{"compound": "MnVC2", "space_group": "P-6m2", "method": "DFT-LDA", "D(E) averaged from about 0.2 eV below to about 0.2 eV above E_F [states/eV per atom]": 0.336}
{"compound": "1T-CrTe2", "method": "DFT-LDA", "D(E) averaged from about 0.2 eV below to about 0.2 eV above E_F [states/eV per atom]": 0.541, "mean magnitude of the group velocity on the Fermi surface [10⁵ m/s]": 4.798, "spin polarization near the Fermi level [%]": 54.74, "largest atomic spin magnetic moment [Bohr magnetons]": 2.566}
{"compound": "Heusler NbRu2Al", "system": "(110) surface, 8.7 Å film", "method": "r2SCAN+rVV10", "D(E) averaged from about 0.2 eV below to about 0.2 eV above E_F [states/eV per atom]": 0.519}
{"compound": "VW3", "space_group": "Cmmm", "method": "WC", "D(E) averaged from about 0.2 eV below to about 0.2 eV above E_F [states/eV per atom]": 0.486, "mean magnitude of the group velocity on the Fermi surface [10⁵ m/s]": 6.142}